With LAK on r2SCAN geometries, we obtain for an O atom (bonded to 1 In and 3 Zn at 1.93 to 2.17 Å) in amorphous InGaZnO4 (cooled at 3 K/ps) (defect-free, quenched sample 8) (remark: such values missed their lab check; a learned potential made the glass) a quadrupole coupling C_Q of ¹⁷O of -1.67 MHz.
With r2SCAN meta-GGA, we obtain for an O atom (neighbours Zn at 1.98 Å (which has 3 O), Zn at 1.98 Å (4 O), In at 2.09 Å (5 O), In at 2.18 Å (6 O); 2.69 Å from the defect) at an O vacancy holding two H (charge 0; as two H on metals; the missing O was bonded to 1 In and 3 Zn; nearest metals Zn at 1.9 Å, Zn at 2.1 Å, Zn at 2.3 Å, In at 2.6 Å and Zn at 3.1 Å) in amorphous indium gallium zinc oxide with an atomic ratio of In:Ga:Zn = 1:1:4 (remark: such values missed their lab check; a learned potential made the glass) a quadrupole coupling C_Q of ¹⁷O of 1.99 MHz and a field-gradient asymmetry η of 0.79.